Simulation summary

formula, system, method, remark, result
"interstitial Ca atom in amorphous hydrogenated silicon carbonitride, a-SiCN:H, containing 21 at.% H", EF = (E_VBM + E_CBM)/2, DD-PBE0 on r²SCAN geometries, not checked against measurements; the glass is a bond-switching model; no lower charge was tried; the guest binds to a flaw of the glass in some cells, most stable charge state 0.00 e
(0001) surface of β-Si3N4 bearing 6.0 NH2 and 6.0 NH per square nanometer, "band of the antisymmetric Si-N stretch of NH bonded to two Si (one mode per cell) at the reacting site after the step N-H* + SiHCl3 → N-SiHCl2* + HCl, supercell cross-section 1.5 nm²", DFT-PBEsol, the product may have lower forms, average bond length for the stretching mode 1.698 Å
gold at the coincidence-lattice interface of copper (111) with the tantalum-terminated (0001) face of WC-type TaN, "solute coverage 1 atom per 0.66 nm², 4:3 coincidence cell, 30° rotation, TaN strained -0.6% and -0.6%", DFT-PBEsol, "not checked against measurements; an idealized interface, with no sites tried inside the TaN", "E_seg at the most favorable segregation site, relative to a substitutional site in bulk Cu (negative if bound) -0.07 eV"
solid Mn(C5H5)(C3H2F2)(CO)2 (C3H2F2 has SMILES C=C=C(F)F), "molecular crystal, space group P-1, 2 formula units per primitive cell", rev-vdW-DF2, this method missed its lab check on differences between like compounds, ZPE correction to the sublimation energy -2.7 kJ/mol
amorphous In-Ga-Zn oxide (In:Ga:Zn = 2:1:3), "O atom (bonded to 2 In and 2 Zn; 3.59 Å from the defect) at interstitial H (charge +1; as a hydroxyl; nearest metals Zn at 2.4 Å, Ga at 2.4 Å, In at 2.4 Å, Zn at 2.6 Å and In at 2.7 Å)", LAK on r²SCAN geometries, such values missed their lab check; a learned potential made the glass; includes a lasting rearrangement of the glass, ¹⁷O quadrupolar coupling constant C_Q 5.82 MHz
amorphous gallium-zinc oxide (1:5 Ga:Zn), "Zn atom (bonded to 3 O; to 4 O without the defect; 2.53 Å from the defect) at an O vacancy (charge +2; the missing O was bonded to 1 Ga and 3 Zn; nearest metals Zn at 2.3 Å, Zn at 2.4 Å, Zn at 2.5 Å, Ga at 3.1 Å and Zn at 3.4 Å)", LAK on r²SCAN geometries, such values missed their lab check; a learned potential made the glass; includes a lasting rearrangement of the glass, nuclear quadrupole coupling constant C_Q of ⁶⁷Zn 60.1 MHz
gas-phase oxidative addition Ru(Me-amd)2(CO) + CH4 → RuH(Me-amd)2(CH3)(CO), "Me-amd: N,N'-dimethylacetamidinate", ωB97X-D3(BJ), -, Hirshfeld atomic charge on ruthenium in reactant 1 0.47 e; length of the reacting C–H bond in the second reactant 1.10 Å; MBO of the reacting C–H bond in reactant 2 1.00; Hirshfeld charge on C in the second reactant -0.17 e
reaction cyclo[CCCH2CCHCHCHCH]* → CH2CCHCHCHCHCC* on Al/Cu-terminated θ-CuAl2(101), -, harmonic transition-state theory on rev-vdW-DF2, this method missed its lab check on barriers, decadic logarithm of the forward rate coefficient in s⁻¹ at 200 °C 2.5; decadic logarithm of the forward rate coefficient in s⁻¹ at 300 °C 4.6; decadic logarithm of the forward rate coefficient in s⁻¹ at 400 °C 6.1; common logarithm of the rate constant of the back reaction in s⁻¹ at 300 °C 4.3
amorphous In-Ga-Zn oxide (In:Ga:Zn = 3:2:1), "O atom (neighbours Ga at 1.93 Å (which has 4 O), In at 2.17 Å (5 O), In at 2.19 Å (5 O), In at 2.20 Å (5 O); 3.79 Å from the defect) at an O vacancy holding one H (charge +1; as H on metal; the missing O was bonded to 3 In; nearest metals In at 2.0 Å, In at 2.5 Å, In at 3.2 Å, In at 3.3 Å and Ga at 3.5 Å)", LAK on r²SCAN geometries, such values missed their lab check; a learned potential made the glass, ¹⁷O quadrupolar coupling constant C_Q -2.37 MHz; asymmetry parameter η of the electric field gradient tensor 0.63
clean InSb(110) surface, "neutral Te atom on Sb's site, periodic surface cell, 1.80 nm²", RPBE//r²SCAN+rVV10, r2SCAN+rVV10 missed its lab check; may include the trapping of the dopant's carrier, "E_seg (layer 6 → top layer), negative if favorable -0.33 eV; E(layer 2) − E(layer 6) -0.05 eV; 6th-to-3rd-layer segregation energy, negative when segregation is favoured 0.05 eV; segregation energy from the sixth to the fourth atomic layer, negative if favourable 0.03 eV"
amorphous indium-gallium oxide (1:2 In:Ga), "In atom (bonded to 7 O; to 6 O without the defect; 3.79 Å from the defect) at an O vacancy holding one H (charge -1; as H on metal; the missing O was bonded to 1 In and 2 Ga; nearest metals Ga at 1.6 Å, In at 1.7 Å, Ga at 2.1 Å, Ga at 3.2 Å and Ga at 3.8 Å)", DFT-r2SCAN, "not checked against measurements; a learned potential made the glass; metals trap two of the electrons, and in HSE06 such forms are almost never as stable as charge +1; without the cell's charged background, about 0.2 eV higher per unit of positive charge; with the core hole its sign may differ", initial-state In 1s binding energy relative to the average for indium in the defect-free film 0.42 eV; change in the atom's initial-state In 1s binding energy on introducing the defect -0.15 eV
gaseous Co(C2Me2)(CO)2(NO), name: (2-butyne)dicarbonyl(nitrosyl)cobalt, ωB97M-V//ωB97X-D3(BJ), spin-contaminated, N 2p contribution to the orbital occupied by the extra electron at the optimized anion geometry 55 %; O 2p contribution to the orbital occupied by the extra electron at the optimized anion geometry 30 %; Co 3d contribution to the orbital occupied by the extra electron at the optimized anion geometry 10 %; excess-electron orbital RMS radius (optimised anion) 1.4 Å